Crystal; Symmetry; Functional; Calculated smallest direct gap including spin–orbit coupling (SOC) [eV]
Tl3YSe3; P21/m; r²SCAN+rVV10; 1.58
strontium bismuth iodide (Sr4BiI5); C2/m; r²SCAN+rVV10; 1.41
F3 I1 Pb2; Cmcm; r2SCAN; 3.01
Na2 P1 Se4 Tl1; P-421c; r²SCAN+rVV10; 1.98
I1 Na3 O6 Rb2; C2/m; r2SCAN; 3.02
mercury protactinium iodide (Hg4PaI5); I4/m; r²SCAN+rVV10; 0.55
cesium lanthanum tin selenide (CsLaSnSe3); P21/m; r²SCAN+rVV10; 1.26
gold protactinium iodide (AuPaI6); P-1; r²SCAN+rVV10; 0.99
Cu1 F1 Pb1 S1; P4/nmm; r2SCAN; 1.32
Ba1 O6 Te1 U1; P-31c; r2SCAN; 1.55
cesium rubidium copper antimonide (CsRb4CuSb2); R-3m; r²SCAN+rVV10; 1.52
TlGaSiF6; P3m1; r2SCAN; 4.70
rubidium sodium gold phosphide (Rb3Na2AuP2); P63/mmc; r²SCAN+rVV10; 0.66
ordered Cs0.5Na0.5TlI2; P2/m; r²SCAN+rVV10; 2.56
Br4 Cs2 F2 Hf1; I4/mmm; r²SCAN+rVV10; 3.73
potassium tin chloride (KSn3Cl7); C2/m; r²SCAN+rVV10; 2.87